DFT results

r²SCAN run on V_O filled by one H in amorphous In-Hf-O, In:Hf = 5:1 (remark: a learned potential made the glass; not checked against measurements) finished: standard deviation over sites of the reaction energy per H of filling the vacancy from H2 gas (charge 0 when empty and +1 when filled, Fermi level at the conduction band minimum) = 0.40 eV, standard deviation over sites of the reaction energy per H of filling the vacancy from H2 gas (charge +2 when empty and +1 when filled, Fermi level at the conduction band minimum) = 0.59 eV